First-principles data

## WNb<sub>3</sub>S<sub>8</sub> (P-6m2, no. 187), +2% isotropic strain within the (0001) plane
PBE+D3(BJ) results
ε<sub>zz</sub> (z normal to the (0001) plane): -0.645 %